DFT results

4H-SiC (space group P63mc), P on C's site, 4H polytype, quasi-cubic (k) C site, charge +1, no free-carrier scattering, averaged over directions | PBEsol (partly with r2SCAN force constants) + T-matrix and Boltzmann transport (remark: the same calculation in r2SCAN missed its lab check on dopants that give free carriers; the defect's scattering is probably a little low) | κL at 300 K with 1 × 10¹⁷ defects/cm³ 425 W m⁻¹ K⁻¹ | lattice thermal conductivity at 300 K for a defect concentration of 1 × 10¹⁸ cm⁻³ 421 W m⁻¹ K⁻¹ | lattice thermal conductivity at 300 K for a defect concentration of 1 × 10¹⁹ cm⁻³ 389 W m⁻¹ K⁻¹ | κL at 300 K with 1 × 10²⁰ defects/cm³ 276 W m⁻¹ K⁻¹ | lattice thermal conductivity at 300 K for a defect concentration of 1 × 10²¹ cm⁻³ 144 W m⁻¹ K⁻¹
polar orthorhombic (Pca21) ZrO2 with N on 3.12% of the anion sites and H on 3.12% of the anion sites, mechanically free, Zr₃₂O₆₀N₂H₂ cell, monodomain, long axis as 1, polarization as 3, sign of P taken from the fluorite reference | HSE06 (remark: not checked against measurements) | elastic modulus C44 85 GPa | elastic modulus C55 81 GPa | elastic modulus C66 115 GPa
Cu(111) surface, no adsorbates or surface termination groups, reaction MoOCl4 → MoOCl3* + Cl* (dissociative adsorption), surface supercell of 0.88 nm² | rev-vdW-DF2//r2SCAN+rVV10 (remark: r2SCAN+rVV10 missed its lab check on barriers; a higher saddle may lie on the way; the saddle covers only a later part of the step) | E_act, measured from the start of the reaction coordinate 0.02 eV | saddle-point energy relative to the separated reactants -2.13 eV | energy barrier of the reverse step 0.05 eV
ZnInGaO₄ (indium gallium zinc oxide) (space group R3m, #160), Ca-for-Zn substitution (CaZn), ordered cell, neutral defect | HSE06 (remark: its small supercell probably lowers the symmetry) | nearest-neighbor Ca–O distance 2.16 Å | bond-stretching force constant k between Ca and its nearest O neighbor 7.0 eV/Å² | distance from Ca to each of its 2nd to 4th closest O neighbours 2.19 Å | bond-stretching force constant between calcium and each of its 2nd to 4th closest oxygen atoms 6.5 eV/Å² | interatomic distance r(Ca–O) to the 5th closest O atom 2.43 Å | Ca–O stretching force constant for the 5th nearest O atom 1.1 eV/Å²